DFT results

Formula, Symmetry, Theory, Volume [Å³/atom]
RuNbTi, "I4mm, tetragonal", PBEsol, 15.4
ordered In0.5Ga0.5SbO4, "P-1, triclinic", PBEsol, 11.6